Calculated properties

| Compound | Symmetry | System | Functional | Lowest optical phonon at the zone centre (negative if imaginary) [cm⁻¹] |
|---|---|---|---|---|
| titanium cobalt nickel silicide Ti3Co2NiSi3 | P3m1, no. 156 | - | MACE-MPA-0 (machine-learned potential) | 96.65 |
| Sn3Cd3S2Te4 | Pm, no. 6 | - | MACE-MPA-0 (machine-learned potential) | -42.10 |
| AgNi6Au intermetallic | P4/mmm, no. 123 | - | PET-OMat-S (machine-learned potential) | 105.0 |
| Ag6Cu intermetallic | C2/m, no. 12 | - | EAM (force field) | 60.04 |
| Sc4SiGeS2 | Cmmm | - | PET-MAD-S 1.6 (machine-learned potential) | 125.8 |
| RbHgTlCl6 | P312 | - | PET-OMAD-S (machine-learned potential) | 26.98 |
| Ru4Pt2NiAl7 intermetallic | C2/m, no. 12 | - | PET-OMat-S (machine-learned potential) | 114.2 |
| TaMoAuAl5 intermetallic | Pmm2, no. 25 | - | PET-MAD-S 1.6 (machine-learned potential) | 82.53 |
| Y5NiTe4 | I4/m | - | MACE-MPA-0 (machine-learned potential) | 54.13 |
| Ag5Zn3 intermetallic | Cmmm, no. 65 | - | MACE-MPA-0 (machine-learned potential) | 33.40 |
| AgCuCdSiS4 | I-4, no. 82 | - | MACE-MPA-0 (machine-learned potential) | 41.51 |
| NbCoCu4 | F-43m | - | PET-OMat-S (machine-learned potential) | 79.06 |
| barium lutetium oxide Ba3Lu2O6 | I4/mmm, no. 139 | - | MACE-MPA-0 (machine-learned potential) | 47.06 |
| cadmium lead selenide CdPb4Se5 | I4/mmm, no. 139 | - | DFT (PBEsol) | -43.45 |
| hafnium zirconium boride HfZrB2 | P4/mmm, no. 123 | - | PET-MAD-S 1.6 (machine-learned potential) | 146.5 |
| V2Ru intermetallic | P-3m1, no. 164 | - | DFT (PBEsol) | 205.8 |
| InSeS | C2/m, no. 12 | - | vdW-DF2 | 52.08 |
| kotulskite (PdTe) | P6_3/mmc, no. 194 | [1-100]–[0001] shear strain: +0.75% | optB88-vdW | 70.13 |
| ZnBAsO5 | P3121 | - | MACE-MPA-0 (machine-learned potential) | -80.09 |
| Sc5PdZn4 intermetallic | P4/mmm, no. 123 | - | DFT (PBEsol) | 64.67 |
| lutetium cobalt copper carbide LuCo3CuC | P6/mmm, no. 191 | - | MACE-MPA-0 (machine-learned potential) | 45.85 |
| SiO2 | Ia-3d, no. 230 | +1.5% biaxial strain parallel to (111), zero out-of-plane strain | r2SCAN meta-GGA | 51.84 |
| WCoNi6 intermetallic | Fmmm, no. 69 | - | PET-OMat-S (machine-learned potential) | 110.5 |
| Ba3Bi2 intermetallic | R-3c, no. 167 | - | DFT (PBEsol) | 38.74 |
| magnesium vanadium nitride MgV3N | Pm-3m, no. 221 | - | DFT (PBEsol) | 143.3 |
| TaRh intermetallic | P2_1/m, no. 11 | - | DFT (PBEsol) | 78.04 |
| Zr8Mo intermetallic | I4/mmm, no. 139 | - | DFT (PBEsol) | -39.64 |
| W2CrMo intermetallic | P4/mmm, no. 123 | - | MACE-MPA-0 (machine-learned potential) | 129.7 |
| Mn5Ni intermetallic | P-62m, no. 189 | - | SevenNet-l3i5 (machine-learned potential) | 153.9 |
| rubidium sodium gold hydride Rb2NaAuH6 | I4/mmm, no. 139 | - | PET-MAD-S 1.6 (machine-learned potential) | 60.82 |
| C4Te6 | P2_1/c, no. 14 | at 2 gigapascals | PET-OMAD-S+D3(BJ) (machine-learned potential) | 32.28 |
| magnesium cadmium zinc selenide MgCdZn4Se6 | P3m1, no. 156 | - | r2SCAN meta-GGA | 27.35 |